First-principles data

Compound & Space group & Theory & Volume [Å³/atom] \\
\hline
NbVSn2S6Se2 & Cm & PBEsol & 23 \\
In3AlGa2N5As & Cm & PET-OMat-S (machine-learned potential) & 15 \\
Ca2NbN3 & C2/c, no. 15 & MS1 & 16 \\
InSb3S2Te4 & Pm, no. 6 & rev-vdW-DF2 & 30 \\